First-principles data

Compound  Symmetry  Functional  Result
RaAcPt2  P21/m  r2SCAN meta-GGA  ω_log (r2SCAN) 6.9 meV; λ × mean-squared phonon energy 16 meV²
AgCdLa  P-62m  r2SCAN meta-GGA  ω_log (r2SCAN) 8.3 meV; λL (clean limit, r2SCAN) 76 nm; intrinsic coherence length ξ0 from r²SCAN 71 nm; r2SCAN superconducting gap anisotropy on the Fermi surface 31 %; λ⟨ω²⟩ (r2SCAN) 73 meV²; thermodynamic critical magnetic field at 0 K 47 mT
BeSi2Tc2  I4/mmm  r2SCAN meta-GGA  ω_log (r2SCAN) 14.4 meV; London magnetic penetration depth of the defect-free crystal 62 nm; intrinsic coherence length ξ0 from r²SCAN 9 nm; r2SCAN superconducting gap anisotropy on the Fermi surface 84 %; λ⟨ω²⟩ (r2SCAN) 618 meV²
BeCuPt  Cmcm  r2SCAN meta-GGA  ω_log (r2SCAN) 17.0 meV; λ⟨ω²⟩ (r2SCAN) 271 meV²
BaCd2Ge2  I4/mmm  r2SCAN meta-GGA  ω_log (r2SCAN) 7.6 meV; λL (clean limit, r2SCAN) 74 nm; intrinsic coherence length ξ0 from r²SCAN 5136 nm; λ × mean-squared phonon energy 47 meV²
PoTh  Pm-3m  r2SCAN meta-GGA  ω_log (r2SCAN) 10.4 meV; λ⟨ω²⟩ (r2SCAN) 15 meV²
InMg2Sc3  P-3m1  r2SCAN meta-GGA  ω_log (r2SCAN) 16.8 meV; λ⟨ω²⟩ (r2SCAN) 95 meV²
CuNb2Zn3  R-3m  r2SCAN meta-GGA  ω_log (r2SCAN) 17.7 meV; λL (clean limit, r2SCAN) 65 nm; intrinsic coherence length ξ0 from r²SCAN 2861 nm; λ⟨ω²⟩ (r2SCAN) 130 meV²